Calculated properties

crystal & space group & functional & formation energy [eV per atom] \\
\hline
monoclinic yttrium gallium oxide YGaO3 & C2/m, monoclinic & GGA-PBE & -2.7 \\
Sn3GeSe4 & I4/mmm & MACE-MPA-0 (machine-learned potential) & -0.4 \\